First-principles data

When an F atom (bonded to Si of the surface) of reacted hexafluorobutadiene (split into C4F5 (on N) and F (on Si)) on NH2/NH-terminated a-Si3N4 (4.3 NH2 nm⁻², 4.3 NH nm⁻²) (0.86 nm⁻² coverage) is calculated with PBEsol ΔSCF on r2SCAN+rVV10 geometries (remark: not checked against measurements; one small patch, and a learned potential made the glass; the surface is metastable, as it has a lower form; other products may be lower), the F 1s binding energy shift vs. C-bonded F in gaseous C4F6 (F–C bond length 1.31 Å) is -5.12 eV.

When an F atom (bonded to S; F-S 1.67 Å; one of 2 alike) of intact adsorbed SF4 on bare Ir(111) (coverage 0.98 per nm²) is calculated with RPBE ΔSCF on r2SCAN+rVV10 geometries (remark: not checked against measurements; at best metastable, as a reacted form is lower), the F 1s BE shift (adsorbate-free surface's work function added, ref. S-bound F in SF4 gas, 1.66 Å from its non-H neighbor) is -2.63 eV.

We ran HSE06 ΔSCF on r2SCAN+rVV10 geometries on an F atom (in FXe; bonded to Xe) of reacted XeF2 (split into CH3FXe (with CH3 from the slab, with no bond to the surface) and F (on Si)) on α-cristobalite SiO2(101) surface with 4.9 Si-CH3 groups per nm² (0.61 nm⁻² coverage) (remark: not checked against measurements; other products may be lower) and found that its F 1s BE shift (reference: F attached to Xe in XeF2 vapor) is -4.30 eV.

We ran HSE06 ΔSCF on r2SCAN+rVV10 geometries on an F atom (bonded to Si of the surface; one of 3 alike) of reacted SF6 (split into F3S (on Si) and 3 × F (on Si)) on bare Si(100) slab with p(2×2) dimer buckling (0.85 nm⁻² coverage) (remark: not checked against measurements; other products may be lower) and found that its F 1s BE shift (reference: F attached to S in SF6 vapor) is -4.52 eV.